Al(acac)Cl2 adsorbed on Al-terminated Ni2Al3(10-11), acac: acetylacetonate; detailed balance with unit sticking on optB88-vdW//rev-vdW-DF2 (remark: the same calculation in rev-vdW-DF2 missed its lab check on binding energies); log₁₀ of the desorption rate coefficient in s⁻¹ at 200 °C: -11.7; log₁₀ of the desorption rate coefficient in s⁻¹ at 300 °C: -6.2; log₁₀ of the desorption rate coefficient in s⁻¹ at 400 °C: -2.4